GeSiO4 in I-4 by DFT (LDA) (remark: doubtful: it includes the strain energy of another functional's geometry) → formation enthalpy -2.4 eV per atom
CrNiTe2 in R3m by DFT-PBE → formation enthalpy 0.1 eV per atom
CdZnSSe in P3m1 by PBE+D3(BJ) → formation enthalpy -0.6 eV per atom
alpha-quartz germanium(IV) oxide by DFT (LDA) → formation enthalpy -1.9 eV per atom; vs experimental value: formation enthalpy = -558.35 kJ/mol (hexagonal, 298 K)